nickeline (NiAs) [P63/mmc, hexagonal] was studied in r²SCAN+rVV10, where its net magnetic moment μ equals 0.00 μB per atom. Within r2SCAN, monoclinic Fe4AlGeO8 [Cm, monoclinic] is found to have a ρ of 5.14 g/cm³, a decomposition energy ΔEd (compound minus competing phases) of 58 meV atom⁻¹ and a cohesive energy per atom of 5.35 eV atom⁻¹. NdFeTe3 [P-1] was studied in r²SCAN+rVV10 (remark: 4f moments left out), where its net magnetic moment μ equals 0.00 μB per atom. monoclinic CoO [C2/m, monoclinic] was studied in r²SCAN+U, where its ρ equals 6.42 g/cm³ and its decomposition energy ΔEd (compound minus competing phases) equals 34 meV atom⁻¹. When CoO (rock salt, Fm-3m) is measured, the density is 6.438 g/cm³ (299 K, X-ray density). SrFeMoO4 [Pmc21] was studied in r²SCAN+U, where its highest magnetic moment on any atom equals 3.97 μ_B, its volume magnetization μ0M equals 0.28 T and its energy advantage of parallel spin alignment over the best alternative arrangement equals -108 meV per magnetic atom. orthorhombic PtTiO4 (010) [Cmmm, orthorhombic] was studied in r2SCAN, where its work function Φ equals 6.41 eV. cubic MgAl6As4Te4 (110) [F-43m, cubic] was studied in r2SCAN (remark: may be polar), where its γ_surf equals 0.66 J/m^2. Cu2NiO2 [C2/c] was studied in r²SCAN+U, where its net magnetic moment μ equals 0.00 μB per atom. Within r²SCAN+rVV10, monoclinic Cu2Fe2WS5 [P21/c, monoclinic] is found to have a highest magnetic moment on any atom of 3.20 μ_B, a volume magnetization μ0M of 0.00 T, a spin polarization ratio at the Fermi energy (absolute value) of 0.00 % and an energy advantage of parallel spin alignment over the best alternative arrangement of -145 meV per magnetic atom. Within r2SCAN, tetragonal Mn2Pd2ZnGa [P4/mmm, tetragonal] is found to have an enthalpy of formation of -0.42 eV atom⁻¹. Within a photovoltaic cell's simulation (drift-diffusion from r²SCAN+rVV10 and HSE06, with an input set by hand), tetragonal CdGeN2 [I-42d, tetragonal] (light: 520, lifetime: 1, gap: HSE06, bands: semilocal, hole mobility: 8) (remark: with an input set by hand) is found to have a PCE under a 520 nm laser of 50.8 %, an open-circuit voltage under 520 nm laser illumination of 1.59 V, a short-circuit current density Jsc normalized to laser irradiance at 520 nm of 411 mA/W and a fill factor (FF) under a 520 nm laser of 78 %. Within r2SCAN, monoclinic Ce2MnSe4 [P21, monoclinic] (remark: the magnetic order is undecided) is found to have a net magnetic moment μ of 0.14 μB per atom. Within r²SCAN+rVV10, SrC3 [P63/mmc] is found to have a ρ of 3.64 g/cm³, a decomposition energy ΔEd (compound minus competing phases) of 14 meV atom⁻¹, a cohesive energy per atom of 6.39 eV atom⁻¹ and a N(EF) of 0.24 per eV per atom. orthorhombic YZn2MoO6 [Pca21, orthorhombic] was studied in r2SCAN, where its theoretical minimum direct band gap equals 1.05 eV. tetragonal FeGa2Al [P42nm, tetragonal] was studied in r2SCAN, where its theoretical minimum direct band gap equals 0.89 eV. rhombohedral YReFe2B2 [R-3m, rhombohedral] was studied in r2SCAN, where its highest magnetic moment on any atom equals 2.25 μ_B, its volume magnetization μ0M equals 0.00 T, its spin polarization ratio at the Fermi energy (absolute value) equals 0.00 % and its energy advantage of parallel spin alignment over the best alternative arrangement equals -19.1 meV per magnetic atom.